Task: estimate the r2SCAN result for Hf6RuN (P-1).
Answer: D(EF) with spin-orbit interaction 0.45 per eV per atom and cohesive energy Ec including the spin-orbit interaction 6.53 eV per atom

Q: What does r2SCAN give for Pd3Au8 (C2/m)?
A: The D(EF) with spin-orbit interaction is 0.28 per eV per atom.

Q: What does r2SCAN give for AuGeSe (Pca21)?
A: The D(EF) with spin-orbit interaction is 0.46 per eV per atom.

Task: estimate the r2SCAN+rVV10 result for Mg8InBi6 (R-3).
Answer: D(EF) with spin-orbit interaction 0.35 per eV per atom

Q: What does r2SCAN give for BaMg9Au3 (C2/m)?
A: The D(EF) with spin-orbit interaction is 0.45 per eV per atom.

Task: estimate the r2SCAN result for Sc3Au4Sn4 (Immm).
Answer: D(EF) with spin-orbit interaction 0.30 per eV per atom

Q: What does r2SCAN+rVV10 give for ZnIn2Bi (R3m)?
A: The D(EF) with spin-orbit interaction is 0.38 per eV per atom.

Task: estimate the r2SCAN result for ZrNiSb (F-43m).
Answer: D(EF) with spin-orbit interaction 0.56 per eV per atom

Task: estimate the r2SCAN+rVV10 result for Tl3NpGe2Se6 (C2/m).
Answer: D(EF) with spin-orbit interaction 0.44 per eV per atom

Q: What does r2SCAN give for HfNb2B6 (P6/mmm)?
A: The D(EF) with spin-orbit interaction is 0.25 per eV per atom and the cohesive energy Ec including the spin-orbit interaction is 7.07 eV per atom.

Q: What does r2SCAN give for U2Ir2Sn (P4/mbm)?
A: The D(EF) with spin-orbit interaction is 1.45 per eV per atom.

Task: estimate the r2SCAN+rVV10 result for La6Sb2Te3S (C2/m).
Answer: D(EF) with spin-orbit interaction 0.37 per eV per atom

Task: estimate the r2SCAN+rVV10 result for CePu3Br8 (C2/m).
Answer: D(EF) with spin-orbit interaction 0.35 per eV per atom

Task: estimate the r2SCAN+rVV10 result for triclinic RhBi2.
Answer: D(EF) with spin-orbit interaction 0.20 per eV per atom

Task: estimate the r2SCAN result for K4PuF10 (I4/m).
Answer: D(EF) with spin-orbit interaction 0.38 per eV per atom

Q: What does r2SCAN give for Sr4Ag3Au (Pmm2)?
A: The D(EF) with spin-orbit interaction is 0.60 per eV per atom.

Q: What does r2SCAN give for Pt2Sn (I4/mmm)?
A: The D(EF) with spin-orbit interaction is 0.34 per eV per atom.

Q: What does r2SCAN give for Co5Ni4Pt (P1)?
A: The D(EF) with spin-orbit interaction is 0.88 per eV per atom and the cohesive energy Ec including the spin-orbit interaction is 4.67 eV per atom.

Q: What does r2SCAN give for LaPtGa4 (Cmcm)?
A: The D(EF) with spin-orbit interaction is 0.28 per eV per atom.

Q: What does r2SCAN give for MgAu8Ga2 (P-1)?
A: The D(EF) with spin-orbit interaction is 0.22 per eV per atom.

Task: estimate the r2SCAN result for VPd2Au2 (I4/mmm).
Answer: D(EF) with spin-orbit interaction 0.72 per eV per atom

Q: What does r2SCAN give for NaTl2Rh3O8 (R3m)?
A: The D(EF) with spin-orbit interaction is 0.06 per eV per atom.

Q: What does r2SCAN give for W7Mo4Cr (P1)?
A: The D(EF) with spin-orbit interaction is 0.44 per eV per atom.

Q: What does r2SCAN give for Sr2MnPd3Sb4 (P-4m2)?
A: The D(EF) with spin-orbit interaction is 0.32 per eV per atom.

Task: estimate the r2SCAN+rVV10 result for NbNi2TeSe2 (P21/m).
Answer: D(EF) with spin-orbit interaction 0.58 per eV per atom

Task: estimate the r2SCAN result for MgSn2 (I41/amd).
Answer: D(EF) with spin-orbit interaction 0.45 per eV per atom

Task: estimate the r2SCAN result for Au2Sn (I4/mmm).
Answer: D(EF) with spin-orbit interaction 0.29 per eV per atom

Task: estimate the r2SCAN result for ordered ScPtIn0.5Al1.5 (Cm).
Answer: D(EF) with spin-orbit interaction 0.39 per eV per atom

Q: What does r2SCAN give for La6Sn3O2 (I4/mmm)?
A: The D(EF) with spin-orbit interaction is 0.48 per eV per atom.

Q: What does r2SCAN give for Nb2RhTe4 (C2/m)?
A: The D(EF) with spin-orbit interaction is 0.45 per eV per atom.

Q: What does r2SCAN+rVV10 give for GdPtBi (F-43m)?
A: The D(EF) with spin-orbit interaction is 0.015 per eV per atom.

Q: What does r2SCAN give for Ni2PtSe4 (Fd-3m)?
A: The D(EF) with spin-orbit interaction is 0.49 per eV per atom.